Computed values

## (201) TaHfSi surface (Pnma, no. 62)
r2SCAN results
work function: 4.07 eV

## SrMgZn2(NH2)3F5 (P1)
r2SCAN results
magnetic moment: 0.00 μB per atom

## Ru5Rh7 (R3m)
r2SCAN results
volume: 13.6 Å³ per atom

## Au$_{12}$Cu$_{3}$Pt$_{4}$ (R3, no. 146)
r2SCAN results
formation energy: -0.01 eV per atom

## (100) Be$_{3}$CdTe$_{4}$ surface (Pmn2$_{1}$, no. 31)
r²SCAN+rVV10 results
surface energy: 0.44 J/m²

## Bi$_{3}$PbTi$_{3}$Cs (R$\bar{3}$m, no. 166)
r²SCAN+rVV10 results
mean surface energy of the equilibrium shape: 0.36 J/m²
share of the equilibrium shape on its main form of face: 71 %
flatness of the equilibrium shape: 4.52
elongation of the equilibrium shape: 1
sphericity of the equilibrium shape: 0.63
formation energy of a 5 nm particle: -0.243 eV per atom

## HfTi2WC4 (P63/mmc)
r2SCAN results
bulk modulus: 289 GPa

## Sn$_{3}$Ni$_{20}$B$_{6}$N (I4mm, no. 107), non-spin-polarized
r2SCAN results
density: 8.68 g/cm³
cohesive energy: 5.00 eV/atom
states at Fermi level: 0.631 per eV per atom

## In2Ge2S5 (Pna21)
r2SCAN results
density: 3.75 g/cm³
energy above competing phases: 75 meV/atom
cohesive energy: 3.52 eV/atom

## Sn$_{2}$GeO$_{6}$ (P4$_{2}$/mnm, no. 136)
r2SCAN results
density: 6.72 g/cm³
energy above competing phases: 28 meV/atom
cohesive energy: 4.83 eV/atom

## Na$_{6}$MgS$_{4}$O$_{16}$ (C2, no. 5)
G0W0 from r²SCAN results
computed band gap by G0W0: 9.46 eV

## Hf$_{3}$GeSi$_{5}$ (F222, no. 22)
r2SCAN results
shear modulus: 108 GPa
Young's modulus: 256 GPa

## double perovskite TaGaCa$_{2}$O$_{6}$
r2SCAN results
density: 6.18 g/cm³
energy above competing phases: -18 meV/atom
cohesive energy: 6.25 eV/atom

## MnLi$_{17}$N$_{6}$ (Pmmm, no. 47)
HSE06 results
computed band gap: 0.91 eV

## AsPS$_{3}$ (P2$_{1}$/c, no. 14)
r²SCAN+rVV10 results
magnetic moment: 0.00 μB per atom

## Cd$_{4}$SeS$_{3}$ (R$\bar{3}$m, no. 166), Cl$_\text{S}$
derived from HSE06, and from a hydrogen-like model (on r²SCAN's band mass), and from the study of a defect (r²SCAN, against HSE06's band edges) results
formation energy of the ionised donor at the conduction-band bottom: -0.44 eV

## Ni$_{2}$YP$_{2}$ (I4/mmm, no. 139)
r2SCAN results
magnetic moment: 0.00 μB per atom

## (10$\bar{1}$1) LuLiTe$_{2}$ surface (P$\bar{3}$m1, no. 164)
r2SCAN results
surface energy: 0.45 J/m²

## Ta$_{2}$Si (P4/nmm, no. 129), non-spin-polarized
r2SCAN results
volume: 16.5 Å³ per atom

## Cu$_{2}$SrO$_{2}$ (I4$_{1}$/amd, no. 141)
B3LYP results
computed band gap: 3.74 eV
measured: band gap 3.2 eV (p-type)

## TaNi2Cu (C2/m)
r2SCAN results
magnetic moment: 0.00 μB per atom

## Pb$_{2}$Cu$_{5}$Hf$_{8}$ (Cmmm, no. 65)
SCAN results
magnetic moment: 0.00 μB per atom

## RhAl (P213)
r2SCAN results
shear modulus: 93 GPa
Young's modulus: 242 GPa

## HfBeMgS$_{4}$ (Pnma, no. 62)
r2SCAN results
density: 4.20 g/cm³
energy above competing phases: 71 meV/atom
cohesive energy: 4.91 eV/atom

## (21$\bar{3}$) Zr$_{2}$Sc$_{5}$B$_{13}$ surface (Pm, no. 6)
r2SCAN results
surface energy: 2.27 J/m²

## Eu2Pt2O7 (Fd-3m)
r2SCAN results
formation energy: -1.91 eV per atom

## MgMoB4 (Pbam)
r2SCAN results
shear modulus: 141 GPa
Young's modulus: 346 GPa

## LiSbS$_{2}$ (C2/m, no. 12)
r²SCAN+D4 results
density: 3.63 g/cm³
energy above competing phases: 9 meV/atom

## InAg$_{5}$La (Pnma, no. 62)
r2SCAN results
bulk modulus: 84 GPa

## (10$\bar{1}$1) CuCo$_{3}$Si$_{4}$ surface (R3, no. 146), non-spin-polarized
r2SCAN results
surface energy: 1.29 J/m²

## RaTe (Cmcm, no. 63)
HSE06+D3 results
volume: 40.9 Å³ per atom

## Cu$_{2}$Sr$_{3}$Ge$_{3}$ (Cmcm, no. 63)
r2SCAN results
shear modulus: 29 GPa
Young's modulus: 73 GPa